Relaxed structures from a DFT study of the ligand transfer O* + WOF4 → O-WOF3* + F*, which hands F to a top Zn atom (originally bonded to 3 O) on bare wurtzite ZnO(10-10)

They can include metastable forms and reference structures, such as a clean host or a free molecule. Learned potentials proposed many of the starting structures, and made any amorphous part.

A slab (F4O65WZn64), relaxed in r2SCAN+rVV10 with the first 64 atoms held:
134
Lattice="12.232 0 0 -5.4269 10.9622 0 0 0 25" pbc="T T F"
O 2.527 0.332 6
O 8.643 0.332 6
O 4.228 3.072 6
O 10.344 3.072 6
O -0.187 5.813 6
O 5.929 5.813 6
O 1.514 8.554 6
O 7.63 8.554 6
Zn 0.992 1.289 6.344
Zn 7.108 1.289 6.344
Zn 2.693 4.03 6.344
Zn 8.809 4.03 6.344
Zn -1.722 6.77 6.344
Zn 4.394 6.77 6.344
Zn -0.02 9.511 6.344
Zn 6.096 9.511 6.344
Zn 3.892 1.382 6.815
Zn 10.008 1.382 6.815
Zn -0.522 4.123 6.815
Zn 5.593 4.123 6.815
Zn 1.179 6.863 6.815
Zn 7.295 6.863 6.815
Zn -3.236 9.604 6.815
Zn 2.88 9.604 6.815
O 5.562 0.35 6.964
O 11.678 0.35 6.964
O 1.147 3.091 6.964
O 7.263 3.091 6.964
O 2.848 5.832 6.964
O 8.964 5.832 6.964
O -1.566 8.572 6.964
O 4.55 8.572 6.964
O 3.349 1.715 8.765
O 9.465 1.715 8.765
O -1.066 4.455 8.765
O 5.05 4.455 8.765
O 0.635 7.196 8.765
O 6.751 7.196 8.765
O -3.779 9.936 8.765
O 2.336 9.936 8.765
Zn 6.102 0.01 8.878
Zn 12.218 0.01 8.878
Zn 1.687 2.75 8.878
Zn 7.803 2.75 8.878
Zn 3.389 5.491 8.878
Zn 9.505 5.491 8.878
Zn -1.026 8.231 8.878
Zn 5.09 8.231 8.878
Zn 3.021 0.02 9.675
Zn 9.136 0.02 9.675
Zn 4.722 2.76 9.675
Zn 10.838 2.76 9.675
Zn 0.307 5.501 9.675
Zn 6.423 5.501 9.675
Zn 2.008 8.242 9.675
Zn 8.124 8.242 9.675
O 0.285 1.722 9.758
O 6.401 1.722 9.758
O 1.986 4.463 9.758
O 8.102 4.463 9.758
O -2.428 7.203 9.758
O 3.688 7.203 9.758
O -0.727 9.944 9.758
O 5.389 9.944 9.758
O 2.532 0.345 11.545
O 7.57 8.59 11.523
O 8.57 0.366 11.557
Zn 0.855 1.362 11.616
O 4.245 3.046 11.617
O 10.302 3.11 11.55
Zn 2.572 4.106 11.637
Zn 8.61 4.111 11.607
O -0.194 5.811 11.556
O 5.903 5.83 11.586
Zn -1.844 6.863 11.587
Zn 4.207 6.855 11.63
O 1.469 8.54 11.583
Zn 5.908 9.633 11.634
Zn 6.893 1.428 11.675
Zn -0.194 9.621 11.652
Zn -0.423 4.054 12.375
O 8.907 5.882 12.41
Zn -3.214 9.568 12.405
O 11.611 0.406 12.471
Zn 9.939 1.421 12.451
Zn 5.609 4.131 12.515
Zn 1.181 6.825 12.503
Zn 7.25 6.947 12.494
O 4.511 8.581 12.508
Zn 2.834 9.626 12.458
O 5.571 0.332 12.593
Zn 3.867 1.333 12.575
O 1.219 3.034 12.553
O 7.3 3.108 12.642
O 2.858 5.804 12.569
O -1.557 8.517 12.561
Zn 9.517 5.4 14.13
O -1.055 4.435 14.209
O -3.813 9.992 14.16
Zn 0.035 0.16 14.328
O 9.475 1.677 14.414
O 0.554 7.146 14.407
O 6.784 7.254 14.405
Zn 4.998 8.154 14.393
O 2.385 9.956 14.409
O 3.347 1.599 14.502
Zn 1.728 2.724 14.537
O 5.12 4.48 14.457
Zn 3.38 5.471 14.532
Zn -1.068 8.268 14.47
Zn 6.083 0.032 14.569
Zn 7.842 2.793 14.617
Zn 4.849 2.644 15.032
Zn -1.237 2.704 14.996
Zn 2.079 8.146 14.99
Zn 4.02 10.795 14.986
Zn 6.645 5.47 15.093
Zn 0.393 5.35 15.156
O 5.619 9.825 15.213
O 0.291 1.74 15.329
O 6.443 1.749 15.342
O 2 4.437 15.316
O 3.646 7.203 15.297
O -0.713 9.901 15.316
Zn -2.423 10.72 15.335
O 8.303 4.579 15.391
O -2.384 6.974 15.403
Zn 7.547 8.742 15.424
F -3.551 9.626 16.683
F -1.076 5.192 16.796
W -2.743 6.179 17.031
F 7.662 6.741 17.018
F 9.011 4.709 18.071
O -2.165 7.285 18.151
